First-principles data

| Compound | Space group | Case | Method | Remark | ε∞ (isotropic average) | Isotropically averaged refractive index n(λ → ∞) |
|---|---|---|---|---|---|---|
| tetragonal digallium pentatelluride | #87 | +1.2% [001]/[110] shear strain | PBEsol | doubtful | 17.17 | 4.144 |